Crystal; Theory; a [angstrom]; Cell length c [angstrom]; Crystal density [g cm⁻³]; Nearest-neighbor distance averaged over all atoms [angstrom]; Shortest Ge–X distance (X in the first shell) [angstrom]; Longest Ge bond length in the first coordination shell [angstrom]; experimental value
hexagonal FeGe; r2SCAN; 4.986; 4.110; 7.232; 2.498; 2.493; 2.509; a = 5.003 Å (hexagonal, X-ray diffraction)